Calculated properties

B1 ZrN, +4.5% (110) biaxial strain | RPBE | frequency of the lowest Γ-point optical mode (negative values denote imaginary frequencies): 348.1 1/cm
Rb2FBr (space group P4/mbm), at 8 GPa | DFT (PBE) | ΔV/V0: -25.72 %
ZrVSi2 (space group Cmmm) | DFT (PBE) (remark: without LO-TO splitting) | highest phonon wavenumber at q = 0 (without LO–TO splitting): 365 1/cm
BiSb3Se2Te4 (space group R3m), -4.5% (0001) biaxial strain | PET-OMat-S+D3(BJ) (machine-learned potential) | atomic volume: 29.0 Å^3/atom